Task: estimate the PBEsol ΔSCF on r²SCAN+rVV10 geometries result for a Ti atom (in C12H30N3Ti; bonded to 3 N, and to O of the surface) of the adsorbed product of the step O-H* + Ti(NEt2)4 → O-Ti(NEt2)3* + HNEt2 on OH-terminated anatase TiO$_2$(001) (4.7 terminal OH nm⁻²) (coverage 0.78 per nm²) (remark: not checked against measurements; the real surface's full reconstruction is left out; the product may have lower forms; less sure for a transition metal in a compound).
Answer: core-level Ti 2p3/2 binding-energy shift (relative to Ti bonded to 4 N in gaseous Ti(NEt2)4) 0.36 eV

Task: estimate the PBEsol ΔSCF on r²SCAN+rVV10 geometries result for a surface Ti atom (bonded to H and 5 N; 0.1 Å below the adsorbate-free surface's top heavy atom) beside reacted SiH3Cl (split into SiH3 (on N and Ti) and Cl (on Ti)) on bare TiN(100) surface (coverage 0.86 per nm²) (remark: its lab check passed, but had no case like this; other products may be lower).
Answer: ΔE$_B$(Ti 2p3/2) relative to the substrate line -0.07 eV